Computed values

With HSE06 hybrid DFT, we obtain for interstitial Ag in HfZrO4 (space group P-1) (an ordered alloy, with the pure elements as reservoirs) (remark: a lower state may be missing; not checked against measurements) a formation energy with Fermi level in mid gap of 4.28 eV, a most stable charge with Fermi level in mid gap of 1 e, a formation energy with Fermi level at valence band top (charge +3) of -1.19 eV, a formation energy with Fermi level at valence band top (charge +2) of 0.00 eV, a formation energy with Fermi level at valence band top (charge +1) of 1.56 eV and a formation energy with Fermi level at valence band top (charge -1) of 10.98 eV.

Calculations on a Mg dopant on an Al site (MgAl) in ordered In0.25Al0.75As (space group P-43m) (ordered structure, atoms exchanged with the bulk elements) with r2SCAN with HSE06 band edges (remark: not checked against measurements) yield a formation energy with Fermi level in mid gap of 0.10 eV and a most stable charge with Fermi level in mid gap of -1 e.

Calculations on the Au interstitial (Au_i) in As1 Ge1 Se1 (space group Pnna) (chemical potentials referenced to the elemental phases) with r2SCAN+rVV10 with HSE06 band edges (remark: a lower state may be missing; not checked against measurements) yield a formation energy with Fermi level in mid gap of 0.87 eV and a most stable charge with Fermi level in mid gap of 1 e.

With rev-vdW-DF2 with HSE06 band edges, we obtain for the Fe interstitial (Fe_i) in zinc-blende ZnS (chemical potentials referenced to the elemental phases) (remark: a lower state may be missing; not checked against measurements) a formation energy with Fermi level in mid gap of 2.86 eV and a most stable charge with Fermi level in mid gap of 1 e.